According to r2SCAN, triclinic LaBaSbO5 [P-1] has a crystal density of 6.41 g cm⁻³, an energy above the convex hull of competing phases of 55 meV per atom and an E_coh of 5.55 eV per atom.
At the r2SCAN level, orthorhombic Ru2ZrO5 [Pmn21] shows a crystal density of 6.65 g cm⁻³, an energy above the convex hull of competing phases of 145 meV per atom, an E_coh of 5.99 eV per atom and a density of states at the Fermi level of 0.22 per eV per atom.
At the r2SCAN level, cubic Nb6La4O19 [I23] shows a crystal density of 6.22 g cm⁻³, an energy above the convex hull of competing phases of 100 meV per atom, an E_coh of 6.92 eV per atom and a density of states at the Fermi level of 0.09 per eV per atom.
According to r2SCAN, Mn2FeAs [Pmmm] has a crystal density of 7.33 g cm⁻³, an energy above the convex hull of competing phases of 121 meV per atom, an E_coh of 3.65 eV per atom and a density of states at the Fermi level of 0.34 per eV per atom.
At the r2SCAN level, Ba3V2O7 [I4/mmm] shows a crystal density of 6.29 g cm⁻³, an energy above the convex hull of competing phases of 56 meV per atom, an E_coh of 5.90 eV per atom and a density of states at the Fermi level of 0.23 per eV per atom.
According to r2SCAN, CaCdSe2 [Pnma] has a crystal density of 4.37 g cm⁻³, an energy above the convex hull of competing phases of 136 meV per atom and an E_coh of 3.46 eV per atom.
At the r²SCAN+U level, FeScRuO5 [P-1] shows a crystal density of 5.22 g cm⁻³ and an energy above the convex hull of competing phases of 107 meV per atom.
At the r²SCAN+rVV10 level, orthorhombic ZrY2GeTe6 [Pmn21] shows a crystal density of 6.46 g cm⁻³, an energy above the convex hull of competing phases of 108 meV per atom, an E_coh of 4.45 eV per atom and a density of states at the Fermi level of 0.04 per eV per atom.
According to r2SCAN, tetragonal Ir2SiO6 [P4222] has a crystal density of 8.50 g cm⁻³, an energy above the convex hull of competing phases of 303 meV per atom, an E_coh of 5.33 eV per atom and a density of states at the Fermi level of 0.27 per eV per atom.
According to r²SCAN+U, Fe2ZrO5 [Cmcm] has a crystal density of 4.73 g cm⁻³.
At the r2SCAN level, ZnRu2O5 [Pmn21] shows a crystal density of 6.70 g cm⁻³, an energy above the convex hull of competing phases of 16 meV per atom, an E_coh of 4.82 eV per atom and a density of states at the Fermi level of 0.29 per eV per atom.
According to r2SCAN, orthorhombic Fe5GeSi4 [P212121] has a crystal density of 6.81 g cm⁻³, an energy above the convex hull of competing phases of 57 meV per atom, an E_coh of 4.77 eV per atom and a density of states at the Fermi level of 0.33 per eV per atom.
At the r²SCAN+rVV10 level, CaSn2 [R-3m] shows a crystal density of 4.95 g cm⁻³, an energy above the convex hull of competing phases of -35 meV per atom, an E_coh of 3.59 eV per atom and a density of states at the Fermi level of 0.18 per eV per atom.
According to r²SCAN+rVV10, cubic ReHgO3 [Pm-3m] has a crystal density of 12.15 g cm⁻³, an energy above the convex hull of competing phases of 363 meV per atom, an E_coh of 4.52 eV per atom and a density of states at the Fermi level of 0.57 per eV per atom.
At the r2SCAN level, Ba4Lu2O4(O2)3 [P-1] shows a crystal density of 6.47 g cm⁻³, an energy above the convex hull of competing phases of 50 meV per atom and an E_coh of 5.51 eV per atom.
At the r2SCAN level, rhombohedral GeN [R-3m] shows a crystal density of 5.33 g cm⁻³ and an E_coh of 4.25 eV per atom.
According to r2SCAN, LiBe4N3 [Cmcm] has a crystal density of 2.23 g cm⁻³, an energy above the convex hull of competing phases of 100 meV per atom and an E_coh of 4.93 eV per atom.
According to r2SCAN, rhombohedral Mn3Ti2Zr3 [R3m] has a crystal density of 6.20 g cm⁻³, an energy above the convex hull of competing phases of 27 meV per atom, an E_coh of 4.58 eV per atom and a density of states at the Fermi level of 0.85 per eV per atom.
At the r²SCAN+rVV10 level, BiCuInSe4 [I-4m2] shows a crystal density of 6.86 g cm⁻³, an energy above the convex hull of competing phases of 214 meV per atom, an E_coh of 3.13 eV per atom and a density of states at the Fermi level of 0.57 per eV per atom.
According to r2SCAN, monoclinic Sn2SrSe5 [P21/m] has a crystal density of 5.21 g cm⁻³, an energy above the convex hull of competing phases of 70 meV per atom, an E_coh of 3.46 eV per atom and a density of states at the Fermi level of 0.14 per eV per atom.
According to r²SCAN+rVV10, monoclinic Pd5MgP4 [P21/c] has a crystal density of 7.19 g cm⁻³, an energy above the convex hull of competing phases of 56 meV per atom, an E_coh of 4.35 eV per atom and a density of states at the Fermi level of 0.32 per eV per atom.
At the r2SCAN level, monoclinic Ru2VB [P21/c] shows a crystal density of 9.69 g cm⁻³, an energy above the convex hull of competing phases of 55 meV per atom, an E_coh of 6.27 eV per atom and a density of states at the Fermi level of 0.54 per eV per atom.
According to r²SCAN+rVV10, orthorhombic CuP [Cmcm] (nonmagnetic calculation) has a crystal density of 5.40 g cm⁻³, an E_coh of 3.87 eV per atom and a density of states at the Fermi level of 0.288 per eV per atom.
According to r2SCAN, NiTh4N3 [Cmcm] has a crystal density of 11.76 g cm⁻³, an energy above the convex hull of competing phases of 32 meV per atom, an E_coh of 6.71 eV per atom and a density of states at the Fermi level of 0.67 per eV per atom.